DFT results

| crystal | symmetry | case | functional | remark | result |
|---|---|---|---|---|---|
| 4H-SiC | - | lithium-for-carbon substitution (Li(C)), lattice site of multiplicity 2 and Wyckoff letter a, bonded to 4 Si, bond lengths averaging 1.89 Å | G₀W₀@r2SCAN + r2SCAN relaxation energies | the host's gap may be too narrow; not converged with the cell's size; not checked against measurements | transition level above valence band (+2/+1) 1.57 eV |
| monoclinic HfO2 | P2_1/c | defect pair of a vacancy on the oxygen sublattice and a tin-for-hafnium substitution (V(O)–Sn(Hf)), O site in a shell of 3 Hf, mean radius 2.08 Å, charge states +2 and +1 with net moments of 0 μB and 1 μB respectively, the +1 state being metastable | HISS | one charge is never the lowest (negative U); this method missed its lab check | transition level above valence band (+2/+1) 4.10 eV; transition level below conduction band (+2/+1) 2.47 eV |